Calculated properties

With DFT-r2SCAN, we obtain for RuRh4 [I4/m] a bulk modulus B$_{0}$ of 294 GPa.
Calculations on Pd5BiTe [P4/mmm] with DFT-r2SCAN yield a bulk modulus B$_{0}$ of 125 GPa.
Calculations on Sr$_{4}$MoO$_{6}$ [C2/c, monoclinic] with r2SCAN+U yield a bulk modulus B$_{0}$ of 102 GPa.
With DFT-r2SCAN, we obtain for Nb$_{6}$PdAu [Pm-3, cubic] a bulk modulus B$_{0}$ of 194 GPa.
With DFT-r2SCAN, we obtain for Zr2NiZn [P4/mmm] a bulk modulus B$_{0}$ of 121 GPa.
Calculations on WRh [Pmma, orthorhombic] with DFT-r2SCAN yield a bulk modulus B$_{0}$ of 313 GPa.
With DFT-r2SCAN, we obtain for Sc3MgAl [Cmcm] a bulk modulus B$_{0}$ of 64 GPa.
Calculations on NbVRhPt [Pmmm] with DFT-r2SCAN yield a bulk modulus B$_{0}$ of 226 GPa.
Calculations on IrPS [P2$_{1}$3, cubic] with DFT-r2SCAN yield a bulk modulus B$_{0}$ of 204 GPa.
With DFT-r2SCAN, we obtain for Sr$_{6}$YGa(BO$_{3}$)$_{6}$ [R-3, rhombohedral] a bulk modulus B$_{0}$ of 91 GPa.
Calculations on Sc$_{3}$Au$_{4}$ [I4/mmm, tetragonal] with DFT-r2SCAN yield a bulk modulus B$_{0}$ of 109 GPa.
Calculations on Y$_{3}$MoB$_{7}$ [Cmcm, orthorhombic] with DFT-r2SCAN yield a bulk modulus B$_{0}$ of 172 GPa.
With DFT-r2SCAN, we obtain for La$_{3}$RhPd$_{2}$Sn$_{3}$ [P-62m, hexagonal] a bulk modulus B$_{0}$ of 92 GPa.
With r2SCAN+rVV10, we obtain for ordered SrTe$_{0.5}$Se$_{0.5}$ [R3m, rhombohedral] a bulk modulus B$_{0}$ of 40 GPa.
Calculations on ordered Ba$_{0.5}$Sr$_{0.5}$CuAs$_{2}$ [Amm2, orthorhombic] with DFT-r2SCAN yield a bulk modulus B$_{0}$ of 65 GPa.
Calculations on CaIrO$_{4}$ [P2$_{1}$, monoclinic] with DFT-r2SCAN yield a bulk modulus B$_{0}$ of 118 GPa.